Simulation summary

Crystal & Space group & Method & Calculated energy gap [eV] \\
\hline
K3SbSe4 & Cmc21 & HSE & 2.39 \\